{"compound": "beta-Ga₂O₃", "system": "In_Ga–Liᵢ center, charge +1, on the Ga site with 6 O at 1.94 to 2.07 Å, atom: In with 6 O at 2.07 to 2.21 Å, part of the defect", "method": "HSE06 ΔSCF on r²SCAN geometries", "remark": "such values missed their lab check, which had only other elements", "In 3d BE shift referenced to the indium-on-gallium defect with charge 0 [eV]": 0.44}
{"compound": "In adatom at a close-packed Ni(100) step", "method": "transition-state theory on r²SCAN+rVV10 with RPBE's prefactor", "remark": "this method missed its lab check on barriers", "rate constant k(25 °C) per path for terrace hops [s⁻¹]": 4.7e+06, "rate constant k(100 °C) per path for terrace hops [s⁻¹]": 6.3e+07, "rate constant k(250 °C) per path for terrace hops [s⁻¹]": 1.2e+09, "rate constant k(400 °C) per path for terrace hops [s⁻¹]": 6.3e+09}
{"compound": "c-BN", "system": "C_N, spin-polarized, total moment 0 μB at charge state +1 and 1 μB at charge state 0", "method": "DD-r²SCAN", "remark": "such values missed their lab check", "emission linewidth at 0 K for electron capture by the +1 charge state [eV]": 0.78}
{"compound": "an α-In2Se3-type monolayer of AlInS2Se (S-Al-Se-In-S from the bottom)", "system": "the polar form is the one with its fourfold metal below, in the reversed form with its fourfold metal above, on the polar form's lattice", "method": "DFT (PBEsol)", "remark": "not checked against measurements", "vacuum-aligned VBM (upper-side vacuum) [eV]": -5.474, "CB edge position vs. top vacuum level [eV]": -4.084}
{"compound": "reaction Ir(C2H4)2(acac)* → Ir(C2H4)2* + acac* on Ir(211) precovered with 7.7 CO per nm²", "system": "1.82 nm² cell, acac: acetylacetonate", "method": "RPBE//rev-vdW-DF2", "remark": "the barrier may be too high, as the path starts above the reactants' lowest state; DFT didn't follow the whole path", "TS energy vs. gas-phase reactant [eV]": 3.80}
{"compound": "amorphous gallium zinc oxide with an atomic Ga:Zn ratio of 1:2", "system": "O atom (of a hydroxyl; neighbours Zn at 1.99 Å (which has 4 O), Zn at 2.01 Å (4 O), Zn at 2.03 Å (5 O); H at 0.985 Å; 0.99 Å from the defect) at interstitial H (charge +1; as a hydroxyl; nearest metals Zn at 2.4 Å, Zn at 2.4 Å, Zn at 2.4 Å, Ga at 2.6 Å and Zn at 2.8 Å)", "method": "LAK ΔSCF on r²SCAN geometries", "remark": "a learned potential made the glass; includes a lasting rearrangement of the glass; without the cell's charged background, about 0.2 eV higher per unit of positive charge", "O 1s core-level shift (CLS) from the mean O binding energy in the pristine film [eV]": 0.90}
{"compound": "amorphous mixed oxide of indium, gallium and zinc in the atomic proportions 1:4:1", "system": "Zn atom (neighbours O at 1.92, 2.00, 2.05 and 2.07 Å; nearest metal Ga at 2.95 Å; 2.9 Å from the defect) at interstitial H (charge +1; as a hydroxyl; nearest metals Zn at 2.5 Å, Ga at 2.6 Å, In at 2.6 Å, Ga at 2.8 Å and Ga at 2.8 Å)", "method": "LAK on r²SCAN geometries", "remark": "such values missed their lab check; a learned potential made the glass; includes a lasting rearrangement of the glass; the sign means little, as η is near 1", "⁶⁷Zn NQCC (C_Q) [MHz]": -24.4, "EFG asymmetry parameter η": 0.91}
{"compound": "hydroxyl-terminated α-Al₂O₃(0001) (15.3 μ-OH/nm²)", "system": "band of the O-H stretch of hydrogen-bonded OH bonded to two Al (3 modes per cell) at the reacting site after the step O-H* + SiCl4 → O-SiCl3* + HCl, lateral cell size 1.4 nm²", "method": "r²SCAN+rVV10", "remark": "the product may have lower forms", "mean internuclear distance r of the bonds taking part in the stretch [angstrom]": 0.959, "k∥ (Cartesian, interatomic, along the bond) [eV/Å²]": 49.2, "dHB(H···Cl) [angstrom]": 2.25}